Computed values

Crystal; Symmetry; Case; Theory; Result
Zn3AuCa; -; film with its surfaces parallel to the (100) planes, about 8 Å thick, with Pt for the outermost Au; PBEsol; "mean NN distance 2.614 Å; distance between the outermost atomic planes 6.492 Å; minimum distance d_min from a substitution site to any atom in the rest of the slab 2.494 Å"
InCsBr3(010) surface; P-1; 7.5 Å film; HSE06; "mean NN distance 2.777 Å; extent of the slab's atomic coordinates along the surface normal 5.436 Å; minimum nearest-neighbour distance 2.552 Å"
PdSn; Pnma; (110) surface, 5.0 Å film; r2SCAN; "mean NN distance 2.688 Å; extent of the slab's atomic coordinates along the surface normal 3.649 Å; minimum nearest-neighbour distance 2.644 Å"
PoSbBr; P3m1; 2D slab, 3 layers; r2SCAN+D3(BJ); "mean NN distance 3.038 Å; distance between the outermost atomic planes 16.75 Å; average spacing between neighboring layers 6.600 Å"
SiTe; Cmc21; sheet, 1 layer; HSE06+D3; "mean NN distance 2.445 Å; distance between the outermost atomic planes 4.446 Å; unit-cell parameter a 3.801 Å; lattice parameter b 4.057 Å"
iron(III) oxide; -; film with its surfaces parallel to the (100) planes, about 10 Å thick, with Al for the outermost Fe; PBEsol; "mean NN distance 1.840 Å; distance between the outermost atomic planes 9.009 Å; minimum distance d_min from a substitution site to any atom in the rest of the slab 1.786 Å"
Nb2Hf2C3(001) surface; C2/m; 5.3 Å film; r2SCAN; "mean NN distance 2.154 Å; extent of the slab's atomic coordinates along the surface normal 3.595 Å; minimum nearest-neighbour distance 2.066 Å"
mercuric selenide(001) surface; Pmmn; 12.8 Å film; PBEsol; "mean NN distance 2.585 Å; extent of the slab's atomic coordinates along the surface normal 9.304 Å; minimum nearest-neighbour distance 2.452 Å"
Sc2Ge2Se5(010) surface; Cm; 5.5 Å film; HSE06; "mean NN distance 2.563 Å; extent of the slab's atomic coordinates along the surface normal 3.320 Å; minimum nearest-neighbour distance 2.533 Å"
SrAgAl2Si; Imm2; (010) surface, 4.4 Å film; r2SCAN; "mean NN distance 2.678 Å; extent of the slab's atomic coordinates along the surface normal 2.698 Å; minimum nearest-neighbour distance 2.501 Å"
TiTa; P4/nmm; (001) surface, 6.4 Å film; r2SCAN; "mean NN distance 2.782 Å; extent of the slab's atomic coordinates along the surface normal 4.622 Å; minimum nearest-neighbour distance 2.782 Å"
Mo2TaN3(10-10) surface; P-31m; 12.9 Å film; r2SCAN; "mean NN distance 2.124 Å; extent of the slab's atomic coordinates along the surface normal 11.30 Å; minimum nearest-neighbour distance 2.031 Å"
Sn4CdTe5(100) surface; I4/mmm; 8.8 Å film; r2SCAN; "mean NN distance 2.940 Å; extent of the slab's atomic coordinates along the surface normal 8.434 Å; minimum nearest-neighbour distance 2.812 Å"
Ga2InZnBa(010) surface; Imm2; 11.3 Å film; r2SCAN; "mean NN distance 2.834 Å; extent of the slab's atomic coordinates along the surface normal 9.486 Å; minimum nearest-neighbour distance 2.608 Å"
Sn4Fe(101) surface; P4/mcc; 4.2 Å film; PBEsol; "mean NN distance 2.487 Å; extent of the slab's atomic coordinates along the surface normal 3.835 Å; minimum nearest-neighbour distance 2.298 Å"
PdPt2Co(11-20) surface; R-3m; 5.4 Å film; PBEsol; "mean NN distance 2.517 Å; extent of the slab's atomic coordinates along the surface normal 4.100 Å; minimum nearest-neighbour distance 2.381 Å"
SrBa2Cl6(100) surface; Immm; 10.1 Å film; HSE06; "mean NN distance 2.999 Å; extent of the slab's atomic coordinates along the surface normal 7.785 Å; minimum nearest-neighbour distance 2.896 Å"
Zr2TiN; P63/mmc; (11-20) surface, 6.3 Å film; r2SCAN; "mean NN distance 2.318 Å; extent of the slab's atomic coordinates along the surface normal 4.836 Å; minimum nearest-neighbour distance 2.072 Å"
CsO3Br(11-20) surface; R3m; 6.4 Å film; HSE06; "mean NN distance 1.930 Å; extent of the slab's atomic coordinates along the surface normal 5.283 Å; minimum nearest-neighbour distance 1.639 Å"
Al4N2PAs(11-20) surface; P3m1; 7.0 Å film; r2SCAN; "mean NN distance 2.013 Å; extent of the slab's atomic coordinates along the surface normal 6.717 Å; minimum nearest-neighbour distance 1.770 Å"
CsRbAuP; Ama2; (010) surface, 19.0 Å film; r2SCAN; "mean NN distance 2.904 Å; extent of the slab's atomic coordinates along the surface normal 20.28 Å; minimum nearest-neighbour distance 2.349 Å"
Mo5W4Ta(101) surface; P4/mmm; 9.3 Å film; r2SCAN; "mean NN distance 2.624 Å; extent of the slab's atomic coordinates along the surface normal 8.382 Å; minimum nearest-neighbour distance 2.548 Å"
Al2Ag5(10-11) surface; R-3m; 12.5 Å film; r2SCAN; "mean NN distance 2.746 Å; extent of the slab's atomic coordinates along the surface normal 12.37 Å; minimum nearest-neighbour distance 2.632 Å"
Li2PtAl; F-43m; (110) surface, 6.4 Å film; r2SCAN; "mean NN distance 2.527 Å; extent of the slab's atomic coordinates along the surface normal 4.736 Å; minimum nearest-neighbour distance 2.411 Å"
cobalt(II) fluorosulfate; P-3; 2D slab, 1 layer; r2SCAN+rVV10; "mean NN distance 1.524 Å; distance between the outermost atomic planes 6.204 Å; unit-cell parameter a 4.925 Å"
Sc3Te4(110) surface; C2/m; 3.9 Å film; r2SCAN; "mean NN distance 2.806 Å; extent of the slab's atomic coordinates along the surface normal 2.826 Å; minimum nearest-neighbour distance 2.794 Å"
Zn3Cu2Nb(110) surface; P4/mmm; 8.0 Å film; r2SCAN; "mean NN distance 2.530 Å; extent of the slab's atomic coordinates along the surface normal 6.146 Å; minimum nearest-neighbour distance 2.466 Å"
SnAgAu4(010) surface; C2/m; 13.2 Å film; r2SCAN; "mean NN distance 2.851 Å; extent of the slab's atomic coordinates along the surface normal 11.65 Å; minimum nearest-neighbour distance 2.774 Å"
Co3Ru(10-10) surface; P-3m1; 4.4 Å film; r2SCAN; "mean NN distance 2.421 Å; extent of the slab's atomic coordinates along the surface normal 2.946 Å; minimum nearest-neighbour distance 2.376 Å"
Bi2Sc4O(100) surface; I4/mmm; 4.3 Å film; PBEsol; "mean NN distance 2.445 Å; extent of the slab's atomic coordinates along the surface normal 2.880 Å; minimum nearest-neighbour distance 2.143 Å"
Bi2HgCaBa(110) surface; Cmc2_1; 9.4 Å film; PBEsol; "mean NN distance 3.112 Å; extent of the slab's atomic coordinates along the surface normal 9.049 Å; minimum nearest-neighbour distance 2.904 Å"
MnRb2I6(111) surface; Fm-3m; 12.8 Å film; r2SCAN; "mean NN distance 2.974 Å; extent of the slab's atomic coordinates along the surface normal 9.708 Å; minimum nearest-neighbour distance 2.707 Å"